Calculated properties

1. β-phase Si3N4 (0001) surface with areal densities of 6.0 NH2/nm² and 6.0 NH/nm², band of the N-H stretch of hydrogen-bonded NH bonded to two Si (one mode per cell) at the reacting site after the step N-HfCl3* + NH3 → N-HfCl2(NH2)* + HCl (earlier: HfCl4 binds at N-H and loses Cl as HCl), slab model with a cell area of 1.5 nm²: r²SCAN+rVV10 (remark: such values missed their lab check in r2SCAN+rVV10; the product may have lower forms; rough for a hydrogen-bonded group) anharmonic wavenumber (Morse estimate) 2872 cm-1
2. gas-phase ion-pair formation e⁻ + tBuCOOH → (CH3)2CC(O)OH⁺ (rearranged) + CH3⁻ + e⁻, parent molecule: pivalic acid: ωB97M-V//ωB97X-D3(BJ) (remark: not checked against measurements) thermochemical threshold energy at 0 K 10.33 eV
3. amorphous indium gallium zinc oxide with an atomic ratio of In:Ga:Zn = 4:1:1, In atom (with a share of the trapped electrons; neighbours O at 2.12, 2.25, 2.27 and 2.64 Å; nearest metal In at 3.19 Å; 2.48 Å from the defect) at interstitial H (charge -1; as a hydroxyl; nearest metals In at 2.5 Å, Zn at 2.6 Å, In at 2.7 Å, In at 2.7 Å and In at 3.0 Å): r²SCAN (remark: a learned potential made the glass; it may ionize in a larger cell; metals trap two of the electrons, and in HSE06 such forms are almost never as stable as charge +1) gain of s electrons in the atom's sphere (relative to the same atom without the defect) 0.24
4. Cu (Fm-3m), Zn on Cu's site at the 1/2⟨110⟩ edge dislocation, Burgers vector 1/2⟨110⟩, line along ⟨112⟩, glide plane (111), one defect per 8.7 Å of line: PBEsol distance from Zn to its nearest atom (in the bulk) 2.53 Å, Löwdin charge of Zn (in the bulk) 0.79 e
5. amorphous MoO3 surface (4.1 OH nm⁻²) representing the native oxide on Mo relative to the amorphous HfO2 surface (6.7 OH nm⁻²), initial uptake of MoO2Cl2 after the inhibitor butylphosphonic acid (100 Pa; a layer with a one-molecule gap in each cell wherever it stays), precursor pressure of 10 Pa: transition-state theory on HSE06-D3(BJ)//r²SCAN+rVV10 (no better than guessing on published processes) (remark: r2SCAN+rVV10 missed its lab check on sticking probabilities; first steps on ideal surfaces, not a film's selectivity; one patch of a glass that a learned potential made; the limits are for a further step that takes 1 s or no time; this approach missed its lab check on selectivity; uptake on HfO2 is rough; uptake on oxidised Mo is rough) lower limit of log10 of the uptake rate on oxidised Mo over that on HfO2 (250 °C) -4.4, lower limit of log10 of the uptake rate on oxidised Mo over that on HfO2 (400 °C) -4.5, lower limit of log10 of the uptake rate on oxidised Mo over that on HfO2 (550 °C) -4.4, upper limit of log10 of the uptake rate on oxidised Mo over that on HfO2 (250 °C) -2.5, upper limit of log10 of the uptake rate on oxidised Mo over that on HfO2 (400 °C) -2.0, upper limit of log10 of the uptake rate on oxidised Mo over that on HfO2 (550 °C) -1.6
6. entrance-channel complex of the gas-phase WO2Cl2 + CH3OH → WO2(CH3O)Cl + HCl protolysis, spin-zero state: ωB97X-D3(BJ) W-Cl distance (bond that the reaction breaks) 2.34 Å, W-Cl Mayer bond order (bond that the reaction breaks) 0.92, H-O distance (bond that the reaction breaks) 0.97 Å, H-O Mayer bond order (bond that the reaction breaks) 0.94, W-O distance (bond that the reaction forms) 2.25 Å, W-O Mayer bond order (bond that the reaction forms) 0.34
7. H3PO4-induced splitting of TaO(OH)2-OTaO(OH)2 (Ta2O5 model cluster) at its Ta–O bond under aqueous conditions, plus 3 explicit H2O, etchant conc. 1 M, route beginning with attachment of the incoming group to the metal: r²SCAN-D4/SMD//B3LYP-D4 (remark: this method missed its lab check; includes the metal's uptake of water; the metal may hold too few waters; forms with a further bridge, which can be much lower, were left out) Gibbs energy of the product complex relative to the separated reactants (25 °C) -76.5 kJ/mol
8. free-standing Hf0.5Zr0.5O2 slab (parent phase: monoclinic P21/c, orientation: (-101), cation layers: 12), alternating Hf and Zr planes, bare surfaces: r²SCAN+rVV10 (remark: not checked against measurements) surface energy (mean of both faces) 1.75 J/m², energy relative to the bulk monoclinic (P21/c) phase 318.1 meV per cation, magnitude of the difference between its faces' vacuum levels 0.01 eV
9. C segregant at the Ta-terminated Ir(111)/WC-type TaN(0001) coincidence interface, one solute atom per 1.02 nm², with TaN strained 2.7% and 2.7% to fit a 16:13 surface-cell match at 13.9° rotation: RPBE (remark: not checked against measurements; an idealized interface, with no sites tried inside the TaN) segregation energy from an interstitial site in bulk Ir (negative if bound) (most stable site) -1.93 eV
10. the gas-phase reaction Sn(NMe2)4 → SnH(NMe2)3 + MeN=CH2: r²SCAN-D4//PBE0-D3(BJ) (remark: not checked against measurements) reaction enthalpy at 298 K 96.9 kJ/mol
11. loss of one I atom from adsorbed SiICH2CHCH2 to the Co/Si-terminated CoSi(100) surface, leaving SiCH2CHCH2* and I*: rev-vdW-DF2 (remark: this method missed its lab check) activation barrier from the adsorbed reactant 0.41 eV
12. anti-aligned HfSe2 bilayer with a lateral offset midway between those of AbC AcB and AbC BaC stacking, ε_biaxial = -2%, registry given bottom first, anions in caps: optB86b-vdW (remark: not checked against measurements; rough, as the gap is nearly or fully closed; sensitive to the choice of valence shells) energy relative to AbC AcB stacking 12.57 meV per unit cell, interlayer spacing between the facing atomic planes 3.190 Å